Computed values

- amorphous InGaZnO4 generated with a cooling rate of 270 K/ps, Ga atom (bonded to 4 O; 3.66 Å from the defect) at interstitial H (charge +1; as a hydroxyl; nearest metals Zn at 2.6 Å, In at 2.6 Å, In at 2.7 Å, Ga at 3.4 Å and Ga at 3.4 Å): r²SCAN (remark: such values missed their lab check; a learned potential made the glass) ⁷¹Ga quadrupole coupling C_Q (eQV_zz/h) 18.4 MHz, asymmetry parameter η of the electric field gradient tensor 0.37